First-principles data

According to BEEF-vdW, Mg1 O4 Y2 (Imma) has a mean electron effective mass of 0.43 m_e.
According to AM05, Al1 In2 Ir3 (P4/mmm) has a density of states within about 0.2 eV of the Fermi level of 0.331 states/eV per atom.
According to optB88-vdW, Mn2 Ni9 Sn1 (P$\bar{3}$m1) (remark: doubtful: it includes the strain energy of another functional's geometry) has a formation energy of -0.1 eV/atom.
At the PET-OMAD-S (machine-learned potential) level, MgHgSe2 (P-4m2) shows a mean lattice thermal conductivity at 300 K of 0.973 W/(m K), a lattice thermal conductivity across the c axis at 300 K of 1.132 W/(m K), a lattice thermal conductivity along the c axis at 300 K of 0.656 W/(m K) and a mean lattice thermal conductivity at 300 K with a single isotope of each element of 0.982 W/(m K).
According to r2SCAN, Al1 Ge2 O6 Ta1 (R$\bar{3}$m) has a mean electron effective mass of 0.58 m_e.
At the PBEsol level, HgZnGe2Bi4 (I-4) shows a theoretical band gap of 0.0 eV.
At the PBEsol level, Au1 I1 Rb2 (R$\bar{3}$m) shows a lowest optical phonon at the zone centre (negative if imaginary) of 41.76 cm⁻¹, a mean electronic relative permittivity of 3.316, a long-wavelength refractive index (mean over directions) of 1.821 and a birefringence (extraordinary less ordinary index) of 0.000.
According to PET-MAD-S 1.6 (machine-learned potential), Ag2 Br3 Cl1 Cs1 Tl1 (P1) has an elastic Debye temperature of 100.1 K.
At the HISS level, In2 S2 Te2 Y1 (Cm) (in the unit cell of ScIn$_2$Te$_2$S$_2$) shows a density of states within about 0.2 eV of the Fermi level of 0.248 states/eV per atom.
At the revTPSS level, A15 Cr$_3$Si (biaxial ε$_∥$ = -2.4%, (001) plane) shows a density of states within about 0.2 eV of the Fermi level of 0.633 states/eV per atom, an energy relative to the unstrained cell of 25.67 meV/atom and a mean in-plane stress, positive in tension of -16.10 GPa.
According to HSE06, Pd3Au3Cu3In2Sn (P-1) has a theoretical band gap of 0.0 eV.
According to r2SCAN, Cl4 Cs1 Pd1 Rb1 (Pmmm) (remark: without LO-TO splitting) has a highest zone-center phonon frequency of 316 cm-1.